Calculated properties

r2SCAN+rVV10//rev-vdW-DF2 gives the reaction Ru(CH3)Cp(CO)2* → Ru(CH3)(CO)2* + (Cp)* on Ru(0001) precovered with 1.9 (Cp) per nm² (supercell area of 1.59 nm²) (remark: the same calculation in rev-vdW-DF2 missed its lab check on clean surfaces' barriers; only an estimate, as no saddle converged) an intrinsic activation energy of the surface step, from the adsorbed reactant of 0.52 eV and an ETS − E(gas-phase reactant) of -2.85 eV.
HISS gives H interstitial near the amorphous La₂O₃/amorphous HfO₂ interface (host a-La₂O₃, depth from interface 1: 0.7 Å, bonded neighbors: 1 O at q = +1, 1 Hf and 2 La at q = -1, Fermi level: VBM of a-La₂O₃, reservoir: H₂ molecules) (remark: one site in one model; not checked against measurements) a defect formation energy in charge state 0 of 2.38 eV.
rev-vdW-DF2 gives a cluster of 6 W atoms on the bare monoclinic ZrO₂(1̄11) surface (putative global minimum, unreacted with the surface) (remark: the same calculation in r2SCAN+rVV10 missed its lab check; rests on an intact structure that is metastable against reacting with the surface) an average adatom–adatom binding energy per atom of the cluster, isolated-adatom reference (positive = attractive) of 2.99 eV, an E_detach (one atom to an isolated adatom) of 3.69 eV, a per-atom energy with the bulk metal as zero of 2.65 eV, an Eb/n relative to isolated gas-phase atoms (positive = bound) of 6.09 eV, a fragmentation energy, N → 4 + 2 atoms, both fragments adsorbed of 4.39 eV and a fragmentation energy, N → 3 + 3 atoms, both fragments adsorbed of 4.90 eV.
r2SCAN ΔSCF gives a sulfur-for-oxygen substitution adjacent to an indium-for-hafnium substitution in monoclinic HfO₂ [P2₁/c, no. 14] (charge +1, on the O site with 3 Hf at 2.04 to 2.14 Å, atom: O with 1 S at 1.71 Å, 2 Hf at 2.13 to 2.19 Å and 1 In at 2.47 Å, 1.7 Å from the defect) (remark: such values missed their lab check) an O 1s binding energy shift with respect to the corresponding site in the pristine bulk of 2.05 eV, an O 1s XPS chemical shift vs. the mean of all oxygen sites in the defect-free crystal of 1.81 eV, an initial-state contribution to the O 1s core-level shift relative to the same site in the perfect crystal of 2.19 eV and a final-state contribution to the O 1s core-level shift relative to the same site in the perfect crystal of -0.14 eV.
r2SCAN+rVV10 gives one In atom on free-standing graphene with a single C vacancy, at 2% biaxial tension (remark: this method missed its lab check) an E_bind at the most favourable binding site, free-atom reference, positive when bound of 2.91 eV, a ΔETS for atom permeation, referenced to the gas-phase atom of 0.01 eV, an E_f at the lowest-energy site (μ_In = bulk In) of -0.27 eV, an energy relative to bulk In at the transition state for passing through of 2.65 eV, an energy at the most stable site relative to an adatom on the pristine sheet of -1.79 eV and an energy change from an adatom on the pristine sheet to the transition state for crossing the sheet of 1.14 eV.
r2SCAN meta-GGA predicts that BeTe [F4̄3m, no. 216] (tensile axis ∥ [100], all other σij = 0) has a length of the most stretched Be–Te bond at 0% tensile strain of 2.452 Å, a length of the most stretched Be–Te bond at 1% tensile strain of 2.456 Å, a length of the most stretched Be–Te bond at 2.5% tensile strain of 2.462 Å, a length of the most stretched Be–Te bond at 5% tensile strain of 2.474 Å, a length of the most stretched Be–Te bond at 7.5% tensile strain of 2.488 Å and a length of the most stretched Be–Te bond at 10% tensile strain of 2.503 Å.
HISS predicts that Ta on Ga's site in zinc-blende GaP [F-43m] (net spin 2 μB at charge 0 and 1 μB at charge -1) (remark: the spin is unsure; one charge would lose its carrier to a band; such barriers missed their lab check, and real ones can be far lower) has an electron capture barrier Eb (classical, CCD, initial charge state q = 0) of 0.02 eV and a Marcus-theory energy barrier to electron capture, initial charge 0 of 0.02 eV.
transition-state theory on r2SCAN+rVV10 predicts that the reaction O-SiH2(NHtBu)* + H2O2 → O-SiH(NHtBu)(OH)* + H2O (oxidant's insertion; following O-H* + SiH2(NHtBu)2 → O-SiH2(NHtBu)* + tBuNH2; the grafted Si is bonded to one O of the surface) on α-cristobalite SiO2(101) with 4.9 single silanols per nm² (1.63 nm² cell) (remark: not checked against measurements) has a lg(k/s⁻¹) for passage over the barrier from the adsorbed state at 300 °C of 2.6 and a lg(k/s⁻¹) for passage over the barrier from the adsorbed state at 400 °C of 4.0.
HSE06 ΔSCF on r2SCAN+rVV10 geometries gives an O atom (bonded to H and C, and to Al of the surface; donating 2 H bonds to O) of intact adsorbed acetylacetone (enol) on bare α-Al₂O₃ (11̄02) substrate (surface coverage 0.82 nm⁻²) (remark: at best metastable, as a reacted form is lower) a BE(O 1s) relative to E_vac of the surface prior to adsorption (single-line experimental calibration) of 539.98 eV and a ΔBE(O 1s) vs. the substrate peak of 4.07 eV.
r2SCAN meta-GGA gives Sn on In's site next to a vacancy of P in zinc-blende InP [F-43m] (charge 0) (remark: the vacancy's electrons may be shared out unevenly) an In Bader charge (mean of 2 atoms, 2.8 Å from defect centre) of 0.59 e, a Bader charge of one P atom 3.2 Å from the defect center of -0.84 e, a P Bader charge (mean of 2 atoms, 3.3 Å from defect centre) of -0.84 e, a Bader charge of one In atom 3.3 Å from the defect center of 0.75 e, a P Bader charge (mean of 2 atoms, 4.0 Å from defect centre) of -0.81 e and a P Bader charge (mean of 4 atoms, 4.3 Å from defect centre) of -0.81 e.
r2SCAN with semicore states gives an In atom (bonded to 6 O at 2.08 to 2.54 Å) in amorphous mixed oxide of indium, gallium and zinc in the atomic proportions 3:2:1 (quenched, defect-free, sample ID 8) (remark: such values missed their lab check, which had only other elements; a learned potential made the glass) a ¹¹⁵In quadrupole coupling C_Q (eQV_zz/h) of 291 MHz.
transition-state theory on HSE06-D3(BJ)//r2SCAN+rVV10 gives the reaction Ge-H* + Si2Cl6 → Ge-Si(SiCl3)Cl2* + HCl (ligand exchange on a hydrogen-ended surface; SiCl3 = trichlorosilyl) on Ge(111) surface with every top-layer Ge atom singly H-terminated (1.25 nm² supercell) (remark: not checked against measurements) a base-10 logarithm of the per-site rate (s⁻¹, per free site) of barrier crossing from the gas at 1 Torr and 100 °C of -19.9, a base-10 logarithm of the per-site rate (s⁻¹, per free site) of barrier crossing from the gas at 1 Torr and 200 °C of -15.5, a base-10 logarithm of the per-site rate (s⁻¹, per free site) of barrier crossing from the gas at 1 Torr and 300 °C of -12.6, a base-10 logarithm of the per-site rate (s⁻¹, per free site) of barrier crossing from the gas at 1 Torr and 400 °C of -10.6, a common logarithm of the rate constant in s⁻¹ for the adsorbed reactant to cross the barrier at 100 °C of -14.3 and a common logarithm of the rate constant in s⁻¹ for the adsorbed reactant to cross the barrier at 200 °C of -8.6.
HSE06//r2SCAN+rVV10 predicts that the removal of one surface atom as CF4(g) on diamond(111), with one H on each top C atom, after replacing 13.7 H per nm² by F (0.88 nm² cell) (remark: not checked against measurements; an upper bound) has an energy of removal at the most favourable site found, using surface ligands where any are needed of 7.42 eV.
rev-vdW-DF2 predicts that cyclo[CH₂CH₂CH₂CH₂CH₂CH₂CH₂CH]* on Rh(100) has a shortest C-Rh distance (adsorbate C, surface Rh) of 2.09 Å, a shortest H-Rh distance (adsorbate H, surface Rh) of 1.91 Å, a C–H bond distance in the adsorbate of 1.15 Å and a longest C-C bond length in the adsorbate of 1.55 Å.
HSE06 on r2SCAN+rVV10 geometries predicts that charge-compensated Y/Ge co-doped polar orthorhombic ZrO₂ (Pca2_1) with Y on 12.5% and Ge on 6.25% of cation sites and vacancies on 3.12% of O sites (σ = 0, single SQS configuration, Zr₂₆Y₄Ge₂O₆₂) (remark: not checked against measurements; the polar phase is strongly distorted) has a computed energy band gap (counting any defect levels) of 5.30 eV.
r2SCAN meta-GGA gives Ag-doped Σ7 (321)[1̄11] symmetric tilt grain boundary in fcc Ir (Ir-site substitution at the site of greatest compression, GB area per solute 0.83 nm²) (remark: this method missed its lab check) an energy of the segregated solute minus that of the solute on a substitutional site in bulk Ir of 0.18 eV.
r2SCAN+rVV10 gives the removal of one surface atom as NF3(g) on F adsorbed on clean cubic TaN(100), coverage 10.4 nm⁻² (0.77 nm² supercell) (remark: not checked against measurements; an upper bound; r2SCAN+rVV10's magnetism here may be an artefact; the starting surface has a lower form) an energy of removal at the most favourable site found, using surface ligands where any are needed of 14.26 eV.
optB88-vdW on rev-vdW-DF2 geometries predicts that an ordered monolayer of the carboxylic acid C12H25NO2 (R-COOH → RCOO* + H*, R = 11-aminoundecyl, H* on a surface anion) on adsorbate-free AlN(101̄0) (2.59 molecules/nm², 2 per cell) (remark: this kind of calculation missed its lab check; such changes were mostly too negative) has a WF shift vs. uncoated substrate (flat-band vacuum-level step) of -1.42 eV.
binary-encounter-Bethe (BEB) theory on G0W0 levels//ωB97X-D3(BJ) predicts that gaseous TiFCl3 (name: trichlorofluorotitanium) (remark: not checked against measurements) has a Maxwellian electron-impact ionization rate coefficient at Te = 2 eV of 1.7e-16 m³/s, a Maxwellian electron-impact ionization rate coefficient at Te = 3 eV of 1.9e-15 m³/s, a Maxwellian electron-impact ionization rate coefficient at Te = 5 eV of 1.5e-14 m³/s and a Maxwellian electron-impact ionization rate coefficient at Te = 10 eV of 9e-14 m³/s.
r2SCAN+rVV10 gives an orthorhombic (Pca2_1) Hf₀.₅Zr₀.₅O₂(001) ferroelectric capacitor with W(110) electrodes at zero bias (8 cation planes thick, ordered alloy, bcc W strained to fit the film, abrupt single-domain model, polarization counted from cubic fluorite, with Mo in place of the metal of the electrode's first plane at its top interface, polarized away from the top interface, planes counted from the interface that the polarization points away from) (remark: not checked against measurements) an average Bader charge of the cations in cation plane 7 of 2.66 e and an average Bader charge of the cations in cation plane 8 of 2.29 e.
HSE06 hybrid DFT gives the oxygen self-interstitial adjacent to an aluminum-for-lanthanum substitution in hexagonal La₂O₃ (charge +1, spin 1/2, about C1 symmetry, nucleus: O with 1 Al at 1.83 Å and 3 La at 2.49 to 2.58 Å, 2.4 Å from the atom with the most spin) an atomic p spin population ρp (PAW sphere) of 0.095 electrons.
r2SCAN on r2SCAN+rVV10 geometries gives the adsorbed product of the step ZnEt* → Zn* + Et* (earlier: ZnEt2 dissociates at its bond to Et) on clean (111) surface of copper (surface coverage 1.14 nm⁻²) (remark: the product may have lower forms) a work function of the adsorbate-covered surface of 3.89 eV.
optB86b-vdW on r2SCAN geometries predicts that interstitial Zn in NbB2 [P6/mmm] (remark: not checked against measurements; it pushes an atom of B off its site) has a solution energy of Zn relative to bulk Zn of 7.35 eV.
ωB97M-V/C-PCM//B3LYP-D4 predicts that the aqueous cleavage of the Si-H bond in SiH₂(NH₂)-H (cluster model of H-rich nitride or polysilazane) by HF₂⁻ (3 extra explicit H2O, [etchant] = 1 M, associative pathway) (remark: this method missed its lab check; probably overstates the barrier, as another protonated group would leave first) has a Gibbs free energy barrier at 25 °C (largest rise from the reactants or any preceding minimum) of 63.7 kJ mol⁻¹ and a log10 of the pseudo-first-order Eyring rate constant per bond in s⁻¹ at 25 °C and 1 mol/L etchant of 1.6.
RPBE//r2SCAN+rVV10 predicts that the etch reaction Ni(s) + 2 HCl(g) + 2 pyridine(g) → NiCl2(py)2(g) + H2(g) (py = pyridine) of bulk Ni [Fm-3m] (remark: only r2SCAN+rVV10 has a lab check's verdict; a structure isn't fully relaxed; another spin state is close in energy) has an overall energy of reaction per atom etched of -0.54 eV.
RPBE on r2SCAN geometries predicts that a titanium-for-ruthenium substitution in Ru₂Al₃ [I4/mmm, no. 139] (remark: not checked against measurements) has a dissolution energy of Ti with elemental bulk Ti and Ru as reference states of 0.94 eV.
transition-state theory on HSE06-D3(BJ)//r2SCAN+rVV10 predicts that the reaction O-H* + InEt2(hmds) → O-InEt2* + SiMe3(NHSiMe3) (first ligand exchange; hmds = bis(trimethylsilyl)amido) on hydroxylated bixbyite In₂O₃(111) (3.4 bridging OH nm⁻²) (1.78 nm² supercell) (remark: r2SCAN+rVV10 missed its lab check on barriers; the products lie above the transition state) has a common logarithm of the rate constant in s⁻¹ for the adsorbed reactant to cross the barrier at 100 °C of 10.6, a common logarithm of the rate constant in s⁻¹ for the adsorbed reactant to cross the barrier at 200 °C of 11.1, a common logarithm of the rate constant in s⁻¹ for the adsorbed reactant to cross the barrier at 300 °C of 11.5 and a common logarithm of the rate constant in s⁻¹ for the adsorbed reactant to cross the barrier at 400 °C of 11.7.
rev-vdW-DF2 predicts that subsurface Cl_i at the Si/Ti-terminated C54-TiSi₂(131) surface (Miller indices for a < b < c, chlorine at 1.4 atoms/nm², lowest-energy site 2.15–4.3 Å deep) (remark: this method missed its lab check on pure metals; a host atom moved far off its site; metastable, as a structure with a displaced host atom lies over 1 eV lower) has a chlorine incorporation energy for μ_Cl = E(HCl) − ½ E(H₂) (gas-phase references, negative if exothermic) of 4.35 eV and a ΔE vs. Cl(ads) of 6.37 eV.
r2SCAN meta-GGA gives the As_Si substitutional defect at the coincidence interface formed by the Si-terminated (111) surfaces of NiSi₂ and zinc-blende SiC (substituting on the most compressed Si site, one solute atom per 1.13 nm², matched at 9:13 surface cells, rotated by 13.9°, SiC strained by 2.9% and 2.9%) (remark: not checked against measurements; an idealized interface, with no sites tried inside the SiC) a segregation energy relative to a substitutional site in bulk NiSi₂ (negative = favorable segregation) of 0.58 eV.
r2SCAN with half a core hole predicts that an O atom (neighbours Zn at 2.17 Å (which has 5 O), In at 2.27 Å (5 O), In at 2.28 Å (5 O), In at 2.30 Å (5 O), In at 2.31 Å (6 O); 2.33 Å from the defect) at an O vacancy (charge 0; the missing O was bonded to 3 In; nearest metals In at 1.7 Å, In at 2.3 Å, In at 2.5 Å, In at 3.0 Å and In at 3.2 Å) in amorphous ternary oxide containing indium and zinc in a mole ratio of 2 to 1 (broadened by 1 eV, energy scale aligned to the experimental peak of ZnO) (remark: not checked against measurements; a learned potential made the glass; the structure isn't a minimum in HSE06) has an oxygen K-edge photoabsorption cross section at peak 1 of 2 of 1.00 Mb and a cross section at the 2nd of 2 maxima in the O K-edge NEXAFS of 0.91 Mb.
r2SCAN meta-GGA predicts that Zr on Ta's site in amorphous Ni50Ta50 (mean over sites) (remark: a learned potential made the glass) has a Bader charge on the Zr atom of 1.19 e, an atoms-in-molecules (AIM) volume of Zr of 13.5 Å^3, a Zr magnetic moment of 0 μB and a dNN of Zr of 2.52 Å.
r2SCAN meta-GGA gives H_i defect in amorphous In-W oxide, cation ratio In:W = 5:1 (averaged over sites, EF = CBM, ½H₂ reference) (remark: a learned potential made the glass; not checked against measurements; single trapped electrons weren't searched, and may be lower in hybrids) a formation energy in charge state +1 of -0.73 eV, a formation energy in charge state -1 of 0.33 eV and a formation energy E_form at net charge -1, using only hydride-type structures at net charge -1 of 1.02 eV.